Ti2Ge (space group I4/mcm, #140) | r2SCAN meta-GGA | bulk modulus B0: 139 GPa
BaAgO2 (space group P4/mmm, #123) | r2SCAN meta-GGA | bulk modulus B0: 96 GPa